DFT results

α-cristobalite SiO2(101) surface with 2.4 OSi(CH3)3 and 2.4 OH groups per nm², N atom (in N2O; bonded to N and O) of reacted N2O (turned into CH3N2O (with CH3 from the slab, on Si)), adsorbed at an areal density of 0.61/nm²; PBEsol ΔSCF on r2SCAN+rVV10 geometries (remark: not checked against measurements; one of several forms of this termination; other products may be lower); core-level N 1s binding-energy shift (relative to N bonded to N and O in gaseous N2O) -5.64 eV
bare RuAl(110), N atom (in C8H24N4Ta; bonded to 2 C and Ta, and to Ru of the surface; one of 2 alike) of reacted Ta(NMe2)5 (split into C8H24N4Ta (on Al and Ru), C2H5N (on Al and Ru) and H (on Ru)), coverage 1.00 per nm²; r2SCAN ΔSCF on r2SCAN+rVV10 geometries (remark: not checked against measurements; other products may be lower); N 1s core-electron binding energy shift ΔCEBE relative to the mean over non-equivalent N atoms with 2 C and Ta as bonded neighbours in Ta(NMe2)5 vapour, after adding the work function of the surface without the adsorbate 0.39 eV; initial-state part of the N 1s shift (relative to N bonded to 2 C and Ta in gaseous Ta(NMe2)5, the mean over its unlike such atoms, after adding the adsorbate-free surface's work function) 2.45 eV; final-state (screening) part of the N 1s shift (relative to N bonded to 2 C and Ta in gaseous Ta(NMe2)5, the mean over its unlike such atoms, after adding the adsorbate-free surface's work function) -2.06 eV
monoclinic HfO2 in P21/c, interstitial N next to interstitial N, charge -2, on the O site with 3 Hf at 2.04 to 2.14 Å, atom: N with 1 N at 1.24 Å and 4 Hf at 2.30 to 2.43 Å, part of the defect; PBEsol ΔSCF on r2SCAN geometries (remark: such values missed their lab check); N 1s core-level binding energy shift relative to substitutional N on the O site in charge state -1 2.56 eV
β-Si3N4 (0001) with surface densities of 6.0 nm⁻² for NH2 and 6.0 nm⁻² for NH, N atom (in C2H9N2Si; bonded to 2 H and Si) of the adsorbed product of the step N-SiH(NMe2)2* + NH3 → N-SiH(NH2)(NMe2)* + HNMe2 (earlier: SiH(NMe2)3 binds at N-H and loses NMe2 as HNMe2), adsorbed at an areal density of 0.67/nm²; HSE06 ΔSCF on r2SCAN+rVV10 geometries (remark: not checked against measurements; the product may have lower forms); N 1s binding energy shift relative to N bonded to 3 H in gas-phase NH3 -2.78 eV
clean Rh(111) surface, N atom (in C6H18HfN3; bonded to 2 C and Hf, and to Rh of the surface; one of 2 alike) of the adsorbed product of the step Hf(NMe2)4 → Hf(NMe2)3* + NMe2*, adsorbed at an areal density of 1.01/nm²; RPBE ΔSCF on r2SCAN+rVV10 geometries (remark: not checked against measurements; the product may have lower forms); N 1s CLS (reference: N bonded to 2 C and Hf in gaseous Hf(NMe2)4, adsorbate-free surface WF added) 0.56 eV
wurtzite AlN, V_N-Ge_Al pair, charge 0, atom: N with 3 Al at 1.88 to 1.89 Å and 1 Ge at 1.97 Å, 2.0 Å from the defect; PBEsol ΔSCF on r2SCAN geometries (remark: such values missed their lab check); change in nitrogen 1s binding energy from its perfect-crystal value -0.11 eV
Ru(0001), with a quarter layer of O in hcp hollows (2×2), N atom (bonded to 3 C, and to Ru of the surface) of intact adsorbed NMe3, coverage 0.99 per nm²; RPBE ΔSCF on r2SCAN+rVV10 geometries (remark: not checked against measurements); core-level N 1s binding-energy shift (relative to N bonded to 3 C in gaseous NMe3, after adding the adsorbate-free surface's work function) 0.10 eV
SiO2/Si3N4, N atom (bonded to 3 Si at 1.67 to 1.78 Å; 2.8 Å from the defect's centre; 6.5 Å into the amorphous Si3N4 from the interface) at an N vacancy (charge +1; 4.6 Å into the amorphous Si3N4 from the interface) in a stack; r2SCAN ΔSCF on HSE06 geometries (remark: atoms' shifts narrowly missed their lab check; one small model of the interface); N 1s core-electron binding energy shift (ΔCEBE), zeroed at the interior average of the amorphous Si3N4 film without the defect -0.78 eV
wurtzite GaN in P63mc, no. 186, F_i center, charge -1, atom: N with 4 Ga at 1.91 to 2.00 Å and 1 F at 2.43 Å, 2.4 Å from the defect; PBEsol ΔSCF on r2SCAN geometries (remark: such values missed their lab check); change in nitrogen 1s binding energy from its perfect-crystal value -0.76 eV
bare W(110), N atom (in C2H6N; bonded to 2 C, and to 2 W of the surface) of the adsorbed product of the step SiMe3(NMe2) → SiMe3* + NMe2*, coverage 0.88 per nm²; RPBE ΔSCF on r2SCAN+rVV10 geometries (remark: not checked against measurements; the product may have lower forms); N 1s BE shift from N attached to 2 C and one Si in TMSDMA vapor, after addition of the adsorbate-free substrate's work function -0.33 eV
clean Mo(110) surface, N atom (bonded to 3 C, and to Mo of the surface) of intact adsorbed NEt3, adsorbed at an areal density of 0.89/nm²; PBEsol ΔSCF on r2SCAN+rVV10 geometries (remark: not checked against measurements); core-level N 1s binding-energy shift (relative to N bonded to 3 C in gaseous NEt3, after adding the adsorbate-free surface's work function) 0.58 eV
clean (10-10) surface of wurtzite ZnO, N atom (in C2H6N; bonded to 2 C, and to 2 Zn of the surface) of the adsorbed product of the step SiMe3(NMe2) → SiMe3* + NMe2*, adsorbed at an areal density of 0.75/nm²; PBEsol ΔSCF on r2SCAN+rVV10 geometries (remark: not checked against measurements; the product may have lower forms); N 1s binding energy shift vs. N bound to 2 C and Si in gas-phase DMATMS -0.59 eV
amorphous InGaZnO4 surface with OH at an areal density of 6.9 nm⁻², N atom (in C8H25N4Zr; bonded to 2 C and Zr, and to Ga of the surface) of reacted Zr(NMe2)4 (turned into C8H25N4Zr (with H from the slab, on Ga and O)), adsorbed at an areal density of 0.86/nm²; PBEsol ΔSCF on r2SCAN+rVV10 geometries (remark: not checked against measurements; one small patch, and a learned potential made the glass; the surface is metastable, as it has a lower form; other products may be lower); core-level shift (CLS) of N 1s relative to N with 2 C and one Zr as bonded neighbours in the isolated Zr(NMe2)4 molecule 0.39 eV
Si(100)-(2×1):H,OH with one of each on every dimer and all OH along the same edge of the row, N atom (in C8H25N4Zr; bonded to H, 2 C and Zr; donating an H bond to O) of reacted Zr(NMe2)4 (turned into C8H25N4Zr (with H from the slab, on O)), adsorbed at an areal density of 0.85/nm²; HSE06 ΔSCF on r2SCAN+rVV10 geometries (remark: not checked against measurements; other products may be lower); core-level shift (CLS) of N 1s relative to N with 2 C and one Zr as bonded neighbours in the isolated Zr(NMe2)4 molecule 1.52 eV